Calculated properties

According to the study of adsorption in HSE06 (starting from r2SCAN's structures), the (1 0 -2) surface of Ba3 Si2 Zn1 in P2$_{1}$/c, no. 14 has an E$_{ads}$(O) from HSE06 of -1.45 eV, an E$_{ads}$(S) from HSE06 of -2.33 eV and an E$_{ads}$(O) − E$_{ads}$(S) (HSE06) of 0.88 eV.